Calculated properties

| crystal | space group | system | method | result |
|---|---|---|---|---|
| Ca6SnGeO2 | P4/mmm | +1.2% biaxial strain in the (001) plane | DFT (PBEsol) | energy difference ΔE with respect to the unstrained lattice 2.494 meV atom⁻¹; avg. in-plane stress (+ = tension) 1.657 GPa |
| spinel Al2CdO4 | #227 | -0.8% uniaxial strain along [001] | DFT (LDA) | energy difference ΔE with respect to the unstrained lattice 0.230 meV atom⁻¹; longitudinal stress in uniaxial tension (+) or compression (−) -0.892 GPa |
| 3C-AlN | - | +2% biaxial strain in the (111) plane, other dimensions held | MEAM (force field) | energy difference ΔE with respect to the unstrained lattice 13.26 meV atom⁻¹; avg. in-plane stress (+ = tension) 9.720 GPa |
| VOBr | - | sheet, +4% uniaxial strain along a shortest lattice vector, other dimensions held | CHGNet 0.3.0 (machine-learned potential) | energy difference ΔE with respect to the unstrained lattice 6.528 meV atom⁻¹; uniaxial stress (tension positive) 2.436 N/m |
| ordered InP0.25As0.75 | #215 | +1.6% uniaxial strain along [111] | GFN1-xTB (tight binding) | energy difference ΔE with respect to the unstrained lattice 1.216 meV atom⁻¹; longitudinal stress in uniaxial tension (+) or compression (−) 0.930 GPa |
| Bi3Sr4 | #220 | +2.4% uniaxial strain along [111], other dimensions held | DFT (PBE) | energy difference ΔE with respect to the unstrained lattice 2.739 meV atom⁻¹; longitudinal stress in uniaxial tension (+) or compression (−) 0.926 GPa |
| HfTi2NbN4 | P4mm | +0.75% biaxial strain in the (100) plane | PET-MAD-S 1.6 (machine-learned potential) | energy difference ΔE with respect to the unstrained lattice 1.524 meV atom⁻¹; avg. in-plane stress (+ = tension) 3.024 GPa |
| HfZrO4 | Pc | -1.5% biaxial strain in the (001) plane, other dimensions held | DFT (PBEsol) | energy difference ΔE with respect to the unstrained lattice 9.362 meV atom⁻¹; avg. in-plane stress (+ = tension) -8.986 GPa |
| HfGe4SiN8 | R3m | -0.8% biaxial strain in the (10-10) plane | SevenNet-0 (machine-learned potential) | energy difference ΔE with respect to the unstrained lattice 1.484 meV atom⁻¹; avg. in-plane stress (+ = tension) -2.822 GPa |
| Zn2SSe | P-4m2 | +2.25% biaxial strain in the (001) plane, other dimensions held | rVV10 | energy difference ΔE with respect to the unstrained lattice 8.914 meV atom⁻¹; avg. in-plane stress (+ = tension) 2.801 GPa |
| GaScO3 | #194 | +2% uniaxial strain along [0001] | DFT (PBE) | energy difference ΔE with respect to the unstrained lattice 2.762 meV atom⁻¹; longitudinal stress in uniaxial tension (+) or compression (−) 3.981 GPa |
| Ti3AlC2 | P63/mmc | -3% biaxial strain in the (0001) plane | PET-OMAD-S (machine-learned potential) | energy difference ΔE with respect to the unstrained lattice 26.86 meV atom⁻¹; avg. in-plane stress (+ = tension) -12.05 GPa |
| GaInSc2N4 | #11 | -0.8% biaxial strain in the (001) plane | DFT (PBEsol) | energy difference ΔE with respect to the unstrained lattice 2.039 meV atom⁻¹; avg. in-plane stress (+ = tension) -3.730 GPa |
| HfWTi2O8 | Pmmm | +1.6% biaxial strain in the (001) plane | PET-OMat-S (machine-learned potential) | energy difference ΔE with respect to the unstrained lattice 9.569 meV atom⁻¹; avg. in-plane stress (+ = tension) 7.948 GPa |
| ordered W0.5Mo0.5O3 | - | free-standing 2D crystal, +1.5% biaxial strain in its plane | RPBE | energy difference ΔE with respect to the unstrained lattice 5.952 meV atom⁻¹; mean normal membrane stress (tension positive) 3.592 N/m |
| InGaN2 | P3m1 | +2.4% uniaxial strain along [1-100], other dimensions held | GFN1-xTB (tight binding) | energy difference ΔE with respect to the unstrained lattice 3.546 meV atom⁻¹; longitudinal stress in uniaxial tension (+) or compression (−) 3.115 GPa |
| AlGaSc2N4 | #44 | +1% uniaxial strain along [010] | MACE-MPA-0+D3(BJ) (machine-learned potential) | energy difference ΔE with respect to the unstrained lattice 0.862 meV atom⁻¹; longitudinal stress in uniaxial tension (+) or compression (−) 2.668 GPa |
| Heusler SnFe2Ti | #225 | +0.5% biaxial strain in the (001) plane | LAK | energy difference ΔE with respect to the unstrained lattice 0.922 meV atom⁻¹; avg. in-plane stress (+ = tension) 2.133 GPa |
| LiNbO3-type MgSiO3 | - | +1.5% uniaxial strain along [0001] | MACE-MPA-0 (machine-learned potential) | energy difference ΔE with respect to the unstrained lattice 1.979 meV atom⁻¹; longitudinal stress in uniaxial tension (+) or compression (−) 4.841 GPa |
| AlGaPAs | #25 | -2.4% uniaxial strain along [010], other dimensions held | PET-OMAD-S (machine-learned potential) | energy difference ΔE with respect to the unstrained lattice 5.415 meV atom⁻¹; longitudinal stress in uniaxial tension (+) or compression (−) -3.400 GPa |
| Ni3GeSi2 | #25 | -1% biaxial strain in the (001) plane | MACE-MPA-0 (machine-learned potential) | energy difference ΔE with respect to the unstrained lattice 2.046 meV atom⁻¹; avg. in-plane stress (+ = tension) -2.748 GPa |
| Zn7CdS6Te2 | #156 | +0.5% biaxial strain in the (11-20) plane | PET-OMAD-S (machine-learned potential) | energy difference ΔE with respect to the unstrained lattice 0.394 meV atom⁻¹; avg. in-plane stress (+ = tension) 0.565 GPa |
| RhRu11 | #38 | -2.4% biaxial strain in the (010) plane | GFN1-xTB (tight binding) | energy difference ΔE with respect to the unstrained lattice 24.56 meV atom⁻¹; avg. in-plane stress (+ = tension) -12.43 GPa |
| TiZrHf2O8 | #21 | +1.5% biaxial strain in the (001) plane, other dimensions held | DFT (r2SCAN) | energy difference ΔE with respect to the unstrained lattice 7.373 meV atom⁻¹; avg. in-plane stress (+ = tension) 5.697 GPa |